## Fe3Pt2Ni (P4/mmm)
PET-OMat-S (machine-learned potential) results
remark: without LO-TO splitting
top zone-centre optical mode: 255 cm⁻¹